an N vacancy near the interface of Si3N4 on the polar faces of Al0.25Ga0.75N, 5.3 Å into the amorphous Si3N4 from interface 2, the N face, (000-1), of Al0.25Ga0.75N against Si3N4, at a site bonded to 3 Si | TASK (remark: one site in one model; shallow levels aren't counted; includes a wider rearrangement of the stack) | charge state with minimum formation energy at the Al0.25Ga0.75N VBM 3 e | charge state with the lowest formation energy for EF at the CBM of Al0.25Ga0.75N -1 e
near-interface O vacancy in Al2O3/Al0.25Ga0.75N(0001), depth 4.7 Å in a-Al2O3 from interface 2 with the N face (000-1) of Al0.25Ga0.75N, site with 3 Al neighbours | TASK (remark: one site in one model; shallow levels aren't counted; a lower structure may be missing) | charge state with minimum formation energy at the Al0.25Ga0.75N VBM 2 e | charge state with the lowest formation energy for EF at the CBM of Al0.25Ga0.75N 0.00 e